First-principles data

We ran r²SCAN+rVV10 on the reaction Mo(CO)6 → Mo(CO)5* + CO* at a full inhibitor layer of 1,3-dimethylimidazol-2-ylidene (bound by IMe → C5H7N2* + ½ H2; 3.4 per nm²) on bare W(110) slab (1.48 nm² supercell) (remark: other bonds change too) and found that its q_B(reacting Mo, TS) from Bader charge analysis is 1.53 e and its q_B(reacting C, TS) from Bader charge analysis is 0.80 e.

We ran harmonic transition-state theory on r²SCAN+rVV10//rev-vdW-DF2 on the surface reaction SiH3OC(CH3)(CHC(CH3)(O))(ads) → SiH2OC(CH3)(CHC(CH3)(O))(ads) + H(ads) on PtSi(011) with Si termination (b < a < c setting) (remark: the same calculation in rev-vdW-DF2 missed its lab check on barriers; a lower, chelated state may have been missed) and found that its log10 of the forward rate constant in s⁻¹ at 200 °C is 9.0, its log10 of the forward rate constant in s⁻¹ at 300 °C is 9.5 and its log10 of the forward rate constant in s⁻¹ at 400 °C is 9.9.

When an In atom (bonded to 5 O; 3.08 Å from the defect) at interstitial H (charge +1; as a hydroxyl; nearest metals Zn at 2.5 Å, Ga at 2.6 Å, In at 2.6 Å, Zn at 2.9 Å and In at 3.1 Å) in amorphous InGaZnO4 (cooled at 270 K/ps) is calculated with r²SCAN (remark: not checked against measurements; a learned potential made the glass; without the cell's charged background, about 0.2 eV higher per unit of positive charge; with the core hole its sign may differ), the initial-state contribution to the In 1s binding energy shift from the average over In atoms in the defect-free film is 0.18 eV and the initial-state ΔBE(In 1s) vs. the same atom without the defect is -0.10 eV.

We ran transition-state theory on rev-vdW-DF2//r²SCAN+rVV10 on the reaction O-H* + HfCl4 → O-HfCl3* + HCl at a full inhibitor layer of tris(dimethylamino)(methyl)silane (bound by SiMe(NMe2)3 + H* → SiC5H15N2* + C2H7N; 1.4 per nm²), less one molecule per cell, on amorphous SiO2 with 4.1 OH per nm² (1.45 nm² cell, gas at 10 Pa) (remark: not checked against measurements; one patch of a glass that a learned potential made; the slab has a lower form; with estimated vibrations) and found that its log10 of the net rate per site in s⁻¹ at 150 °C, ignoring competing reactions is 4.2, its log10 of the net rate per site in s⁻¹ at 250 °C, ignoring competing reactions is 4.1 and its log10 of the net rate per site in s⁻¹ at 350 °C, ignoring competing reactions is 3.8.

We ran ωB97M-V/C-PCM//B3LYP-D4 on the aqueous oxidation of the Ge-Ge bond of GeH2(GeH3)-GeH3 (a cluster model of germanium) by H2O2 with HF (3 extra explicit H2O, preassociated etchant at 1 mol/L, concerted oxidation) (remark: this method missed its lab check) and found that its ΔG of the reactant complex vs. separated reactants (25 °C) is 38.7 kJ/mol and its ΔG(separated reactants → product complex) at 25 °C is -320.9 kJ/mol.

We ran RPBE//r²SCAN+rVV10 on a full inhibitor layer of pyrrole (bound by pyrrole → C4H4N* + ½ H2) on bare Mo(110) slab (4.6 molecules per nm² in a 1.54 nm² surface cell) (remark: r2SCAN+rVV10 missed its lab check on layers' densities and losses; the full layer is unfavourable at 200 °C and 100 Pa) and found that its mean ΔE_r per molecule is 0.03 eV and its reaction energy for re-adsorption of the most weakly bound molecule is 1.52 eV.

When the dissociation of adsorbed SiI4 into adsorbed SiI3 and I on the Co/Si-terminated CoSi(100) surface is calculated with optB88-vdW//rev-vdW-DF2 (remark: the same calculation in rev-vdW-DF2 missed its lab check; further bonds break past the saddle), the E_TS relative to the gas-phase reactant is -3.44 eV.

We ran r²SCAN on an interstitial Co atom in amorphous hydrogenated silicon carbonitride, a-SiCN:H, containing 39 at.% H (in the +1 charge state, mean over the most stable site of each cell) (remark: the glass is a bond-switching model) and found that its Bader charge of Co is 0.65 e and its net magnetic moment (spin) is 2 μB.